Simulation summary

| formula | system | functional | remark | E_B(Rh 3d5/2) (E_F = 0, calibrated to one experimental line) [eV] | rhodium 3d5/2 core-electron binding energy shift (ΔCEBE) from the same level in the substrate [eV] | Rh 3d5/2 initial-state shift vs. the substrate line [eV] | final-state (screening) contribution to the Rh 3d5/2 binding energy shift from the substrate line [eV] |
|---|---|---|---|---|---|---|---|
| pristine Rh(111) | surface Rh atom (bonded to 9 Rh, and to Cl of the adsorbate; level with the adsorbate-free surface's top heavy atom; one of 6 alike) beside reacted Si2Cl6 (split into 2 × Cl2Si (on Rh) and 2 × Cl (on Rh)), surface concentration Γ = 1.01 nm⁻² | r2SCAN ΔSCF on r2SCAN+rVV10 geometries | its lab check passed, but had no case like this; other products may be lower | 306.86 | -0.36 | -0.41 | 0.05 |